DFT results

Fe3NiO5F in P21
functional: the RPA on the spins' coupling (on r²SCAN+U's orbitals)
RPA energy gain of ferromagnetic over antiparallel alignment: -198 meV per magnetic atom

CuTb2O4 in Cmce
functional: the RPA on the spins' coupling (on r²SCAN+U's orbitals)
RPA energy gain of ferromagnetic over antiparallel alignment: -184 meV per magnetic atom
RPA cation–anion–cation exchange constant: -46.1 meV